HSE06 hybrid DFT predicts that Gd$_2$W$_3$O$_{12}$ (space group P2$_1$3, #198) (remark: the magnetic order is undecided) has a maximum on-site magnetic moment of 6.87 μ_B, a saturation magnetization of 0.00 T and a magnetic energy difference ΔE = E$_{other}$ − E$_{FM}$ (lowest-energy other order) of 0.0 meV per magnetic atom.

r2SCAN meta-GGA predicts that ZrMnCo₄ZnSn (space group P4/mmm) has a maximum on-site magnetic moment of 3.59 μ_B, a saturation magnetization of 0.00 T, an absolute spin polarisation at the Fermi level of 0.00 % and a magnetic energy difference ΔE = E$_{other}$ − E$_{FM}$ (lowest-energy other order) of -5 meV per magnetic atom.

r2SCAN meta-GGA gives NaCuMn$_4$Te$_6$ (space group Cm, #8) a maximum on-site magnetic moment of 4.37 μ_B, a saturation magnetization of 0.56 T, an absolute spin polarisation at the Fermi level of 100 % and a magnetic energy difference ΔE = E$_{other}$ − E$_{FM}$ (lowest-energy other order) of 21 meV per magnetic atom.

r2SCAN meta-GGA predicts that Ni2ScIn2SnO8 (space group C2/m) has a maximum on-site magnetic moment of 1.59 μ_B, a saturation magnetization of 0.24 T and an absolute spin polarisation at the Fermi level of 67 %.

r2SCAN meta-GGA predicts that AgScV$_2$Te$_4$ (space group P2/m, #10) has a maximum on-site magnetic moment of 2.58 μ_B, a saturation magnetization of 0.00 T and a magnetic energy difference ΔE = E$_{other}$ − E$_{FM}$ (lowest-energy other order) of -103 meV per magnetic atom.

r2SCAN+U predicts that NiSi(BO$_3$)$_2$ (space group R$\bar{3}$, #148) (remark: the magnetic order is undecided) has a maximum on-site magnetic moment of 1.74 μ_B, a saturation magnetization of 0.29 T and a magnetic energy difference ΔE = E$_{other}$ − E$_{FM}$ (lowest-energy other order) of 0.0 meV per magnetic atom.

r2SCAN+U predicts that CaMn(CO$_3$)$_2$ (space group P$\bar{3}$, #147) has a maximum on-site magnetic moment of 4.29 μ_B, a saturation magnetization of 0.00 T and a magnetic energy difference ΔE = E$_{other}$ − E$_{FM}$ (lowest-energy other order) of -6 meV per magnetic atom.

r2SCAN+rVV10 gives Ti$_3$Ag (space group Pm$\bar{3}$m, #221) a maximum on-site magnetic moment of 0.90 μ_B, a saturation magnetization of 0.57 T, an absolute spin polarisation at the Fermi level of 59 % and a magnetic energy difference ΔE = E$_{other}$ − E$_{FM}$ (lowest-energy other order) of 7.6 meV per magnetic atom.